First-principles data

| compound | symmetry | functional | remark | result |
|---|---|---|---|---|
| ZnCrF6 | R-3 | SevenNet-0 (machine-learned potential) | - | frequency of the lowest Γ-point optical mode (negative values denote imaginary frequencies) 65.37 1/cm |
| CdHg4Se2Te3 | R3m | MACE-MPA-0 (machine-learned potential) | without LO-TO splitting | maximum zone-center phonon frequency (no LO-TO splitting) 156 1/cm |
| tetragonal CuGeAs₂ | I4̄2d, #122 | hybrid DFT (HSE06) | - | formation energy per atom 0.01 eV per atom |
| rhombohedral In₂Ga₃P₂Bi₃ | R3m, #160 | hybrid DFT (HSE06) | doubtful: it includes the strain energy of another functional's geometry | formation energy per atom -0.08 eV per atom |